DFT-PBE predicts that Ag7In3 (C2) has an enthalpy of formation of -0.04 eV atom⁻¹.
DFT (LDA) gives Ge3S2Sn2Te3 (Cm) (uniaxially strained by -1.6% along [010]) a mean atomic volume of 24.8 Å³/atom.
MACE-MPA-0 (machine-learned potential) gives cubic perovskite CsF3Mg (uniaxially strained by -1.5% along [111]) a strain energy of 1.200 meV atom⁻¹ and a uniaxial normal stress (compression negative) of -1.690 GPa.
DFT-r2SCAN predicts that MgAl2SnO6 (R32) (at 12 GPa) has an effective mass of electrons of 0.39 m0.
DFT-PBE predicts that phenacite-type Ge3N4 (initially P63/m) has a static relative permittivity of 10.2. Measurements on Ge3N4 (amorphous) find a static permittivity of 8 (film, vapor deposited, average over growth temperatures).
HSE06@PBE predicts that Hf3O8Zr (P-4m2) (biaxial ε_∥ = -0.5%, (100) plane) has a calculated direct gap E_g,dir of 6.318 eV.
MACE-MPA-0 (machine-learned potential) gives O6Sr2TiZr (Amm2) a bulk modulus K of 123 GPa.
PET-MAD-S 1.6+D3(BJ) (machine-learned potential) predicts that YGa2N3 (P-3m1) has an enthalpy of formation of -0.77 eV atom⁻¹.